Calculated properties

SrCa2TeO6 (space group R-3) by DFT (r2SCAN) -> mean atomic volume 14.3 A^3/atom
FeSiB (space group C2/m) by DFT (r2SCAN) -> mean atomic volume 10.0 A^3/atom
Pt2IrTe6 (space group C2/m) by r²SCAN+rVV10 -> mean atomic volume 26.8 A^3/atom
NbVNi (space group Imma) by DFT (r2SCAN) -> mean atomic volume 13.9 A^3/atom